{"formula": "amorphous In-Ga oxide (In:Ga = 1:1)", "case": "Ga atom (bonded to 4 O; 3.31 Å from the defect) at an O vacancy holding two H (charge 0; as two H on metals; the missing O was bonded to 2 In and 2 Ga; nearest metals Ga at 2.2 Å, Ga at 2.2 Å, In at 2.3 Å, In at 2.8 Å and In at 3.4 Å)", "xc": "r2SCAN", "remark": "not checked against measurements; a learned potential made the glass; with the core hole its sign may differ", "Ga 1s BE shift (initial state only) vs. mean Ga BE of the defect-free film [eV]": -0.18, "initial-state contribution to the Ga 1s binding energy shift, referenced to the same atom with no defect present [eV]": 0.13}
{"formula": "reaction Ru(cod)(CO)3* → Ru(cod)(CO)2* + CO* on Ru(0001) precovered with 7.5 CO per nm²", "case": "1.59 nm² cell, cod: 1,5-cyclooctadiene", "xc": "r2SCAN+rVV10//rev-vdW-DF2", "remark": "the same calculation in rev-vdW-DF2 missed its lab check on clean surfaces' barriers; the clean surface's value is doubtful", "transition-state energy relative to that on the clean surface, both referenced to the gas phase [eV]": 0.58}
{"formula": "rearranged form of fluorinated α-Al2O3(1-102), with terminal F and bridging F, after replacing 2.5 O per nm² by 2 F each", "case": "1.22 nm² cell", "xc": "r2SCAN+rVV10", "remark": "a rebuilt layer, which a real surface needn't reach", "⟨q_Bader⟩, added F, CN_Al = 2 [e]": -0.89, "average F–Al distance for added F with 2 bonded Al neighbours [Å]": 1.818}
{"formula": "bilayer GaSe-type Ga₂SSe, AbbA BaaB stacking, top layer flipped relative to the bottom one so that S faces S, top layer S-Ga-Ga-Se from the bottom", "case": "sites lettered from the bottom, anions in capitals", "xc": "rev-vdW-DF2", "remark": "not checked against measurements", "vacuum-aligned VBM (upper-side vacuum) [eV]": -5.792, "conduction band edge with respect to the vacuum level above the slab [eV]": -4.100}
{"formula": "Si(OH)₃-OH + H2O (HF-assisted) in water, Si-O bond cleavage", "case": "3 further explicit waters, etchant at 1 mol/L, an alternative to the lowest path found, associative path", "xc": "PBE0-D3(BJ)/SMD//B3LYP-D4", "remark": "this method missed its lab check", "ΔG‡ at 25 °C (maximum rise in G from the reactants or any prior minimum) [kJ mol⁻¹]": 83.2}
{"formula": "a single Pb adatom on bare GaN(10-10)", "xc": "transition-state theory on r2SCAN+rVV10", "remark": "this method missed its lab check on barriers; the program warned about an electronic state; assumes that the spin changes freely along the path", "rate constant k_hop(25 °C) per path, second easiest direction [s⁻¹]": 7.6e-08, "rate constant k_hop(100 °C) per path, second easiest direction [s⁻¹]": 0.00061, "rate constant k_hop(250 °C) per path, second easiest direction [s⁻¹]": 17, "rate constant k_hop(400 °C) per path, second easiest direction [s⁻¹]": 5100}
{"formula": "unsupported (1̄11) nanosheet comprising 6 cationic layers of m-Hf₀.₅Zr₀.₅O₂ (P21/c)", "case": "Hf and Zr in alternate planes, bare, doped with 2 Ga for Hf and 1 O vacancy per 44 Å² cell, dopants in the middle layers", "xc": "r2SCAN+rVV10", "remark": "not checked against measurements; the k-mesh can miss a band edge", "ionization energy (IE) on the side with the higher vacuum energy [eV]": 6.92, "lower of the two faces' vacuum levels minus the valence band edge energy [eV]": 6.80, "electron affinity (EA) at the higher-vacuum-level face [eV]": 3.11, "electron affinity relative to the lower of the film's two vacuum levels [eV]": 3.00, "calculated VBM–CBM gap (counting any surface states) [eV]": 3.80}
{"formula": "bilayer of ZrSSe (Se-Zr-S from the bottom) on ZrSSe (S-Zr-Se from the bottom) in AbC AcB stacking", "case": "sites lettered from the bottom, anions in capitals", "xc": "LDA", "remark": "not checked against measurements", "vdW gap d_vdW (atomic plane to atomic plane) [Å]": 2.921, "Δφ (electrostatic potential in vacuum, above minus below) [mV]": 127.7, "interlayer shear mode (SM) frequency for rigid layers [1/cm]": 16.5, "LB mode frequency (rigid-layer approximation) [1/cm]": 38.4, "average electrostatic potential at the top-layer atoms relative to the bottom-layer atoms [mV]": 105.6}
{"formula": "clean NiSi(010) (Pnma setting, b the shortest axis)", "case": "surface Si atom (bonded to 4 Ni and Si, and to C of the adsorbate; level with the adsorbate-free surface's top heavy atom) beside intact adsorbed RuCp2, coverage 0.89 per nm²", "xc": "r2SCAN ΔSCF on r2SCAN+rVV10 geometries", "remark": "its lab check passed, but had no case like this; the thin slab distorts; the surface is metastable, as it has a lower form; partly dissociated, with a bond stretched by over 18%", "EB(Si 2p3/2) (EF = 0, calibrated to one experimental line) [eV]": 99.46, "Si 2p3/2 CLS relative to the substrate component [eV]": -0.11, "Si 2p3/2 BE shift from the substrate line (initial-state part only) [eV]": -0.05, "relaxation contribution to the Si 2p3/2 chemical shift with respect to the substrate peak [eV]": -0.06}
{"formula": "wurtzite aluminium nitride", "case": "Li_Al, charge 0, spin 1, about Cs symmetry, nucleus: Al with 4 N at 1.87 to 1.89 Å, 1.89 Å from the atom with the most spin, mean of 2 alike", "xc": "HSE06", "remark": "the isotropic part lacks core polarization", "smallest-magnitude principal value of the ²⁷Al hyperfine tensor [MHz]": -12.6, "principal ²⁷Al hyperfine coupling of second-largest magnitude [MHz]": -14.3, "largest-magnitude principal component of A(²⁷Al) [MHz]": -14.7}
{"formula": "Si(100)-(2×1), with one H on each dimer atom", "case": "etch step (*Si)2(*SiH)SiH + Br(g) → (*Si)2(*SiH)Si• + HBr(g) (Br• taking H), 1.18 nm² cell", "xc": "rev-vdW-DF2//r2SCAN+rVV10", "remark": "r2SCAN+rVV10 missed its lab check on barriers; a barrierless path may exist; a lower path may exist; semilocal DFT tends to lower or remove radicals' barriers; the product is barely a minimum; the saddle may be that of another motion", "reverse activation energy relative to the adsorbed products [eV]": 0.00, "effective barrier (largest energy rise from an earlier to a later state along the pathway, including desorption) [eV]": 0.36}
{"formula": "the reaction MoO2Cl2* + Si* → MoO2Cl* + SiCl* on Si-terminated Mo3Si(110) precovered with 11.8 O per nm²", "case": "1.35 nm² cell", "xc": "r2SCAN+rVV10//rev-vdW-DF2", "remark": "the same calculation in rev-vdW-DF2 missed its lab check on clean surfaces' barriers; the surface itself rearranges; the layer rearranges into a higher form than its reference, and a lower one may exist; an adsorbed state may be short-lived; the layer has a lower arrangement that the search missed; the barrier may be too high, as the path starts above the reactants' lowest state", "reverse barrier height, Eb,rev, from products at infinite separation on the surface [eV]": 5.33}